DFT results

r2SCAN+D3(BJ) gives ordered BeS0.5Se0.5 [I-42d, no. 122] a calculated direct gap Eg,dir of 3.279 eV.
HSE06 hybrid DFT predicts that InZr3 [I4/mmm, no. 139] has a D(E) averaged from about 0.2 eV below to about 0.2 eV above EF of 0.659 states/eV per atom and a Fermi-surface average of vF of 3.972 10⁵ m/s.
GGA-PBEsol predicts that SrBaSeTe [R3m, no. 160] has a hole effective mass mh* harmonically averaged over directions of 0.406 m0, a G_VRH of 22.09 GPa, an isotropic Young's modulus in the Voigt–Reuss–Hill (VRH) scheme of 55.47 GPa, an elastic modulus C11 of 64.75 GPa and an elastic modulus C12 of 20.33 GPa.
optB88-vdW gives Ag2ThBr6 [P-31m] a formation energy from the elements of -1.41 eV per atom.
GGA-PBEsol gives Fe8Co3Ni [C2/m, no. 12] a Poisson's ratio from the Hill-averaged bulk and shear moduli of 0.314, a longitudinal sound velocity vl (polycrystalline) of 6.254 km s⁻¹, a polycrystalline transverse sound velocity of 3.259 km s⁻¹ and an elastic Debye temperature θD of 487.2 K.
r2SCAN meta-GGA gives MgCd4Se3Te2 [R3m, no. 160] a formation energy from the elements of -0.79 eV per atom.
PET-MAD-S 1.6 (machine-learned potential) predicts that Ta2MoAlN2 [P4/nmm] has an atomic volume of 12.2 Å3/atom.
MACE-MPA-0 (machine-learned potential) predicts that BaIn2O2 [I41/amd, no. 141] has an atomic volume of 22.8 Å3/atom.
In experiments on Hf0.5Ti0.5O2 (orthorhombic, Pbcn), the refractive index is 2.08 (film, at 550 nm, as deposited, XPS Hf:Ti 0.48:0.52). HSE06+BSE predicts that ordered Hf0.5Ti0.5O2 [I41md, no. 109] (+1.2% uniaxial strain along [001]) has a binding energy of the first direct exciton of 0.586 eV, an energy of the lowest optically active exciton of 3.541 eV and a RI at 589 nm (incl. excitons) of 2.395.
GGA-PBEsol predicts that Sr2AgAs [Fm-3m, no. 225] (remark: without LO-TO splitting) has a maximum zone-center phonon frequency (no LO-TO splitting) of 125 cm^-1.
r2SCAN meta-GGA gives SrZn2F6 [P-31m, no. 162] a lowest optical phonon frequency at Γ (imaginary shown as negative) of 91.70 cm^-1, a mean high-frequency relative permittivity of 2.182, a long-wavelength index of refraction (isotropic average) of 1.477 and a signed birefringence (nε − nω) of -0.023.
MACE-MPA-0 (machine-learned potential) predicts that In2Ga3P3Te3 [Pmm2] (remark: without LO-TO splitting) has a maximum zone-center phonon frequency (no LO-TO splitting) of 331 cm^-1.
MS-PBEl predicts that Pt2PdB [Imma] has a calculated electronic band gap of 0.00 eV.
vdW-DF3-opt2 predicts that Cu2AgB [R3m, no. 160] (remark: doubtful) has a Fermi-surface average of vF of 5.644 10⁵ m/s.
rev-vdW-DF2 predicts that As2SSe2 [R-3m, no. 166] has a formation energy from the elements of -0.17 eV per atom.
DSH predicts that CsCdTlCl6 [P312] has a calculated direct gap Eg,dir of 5.847 eV.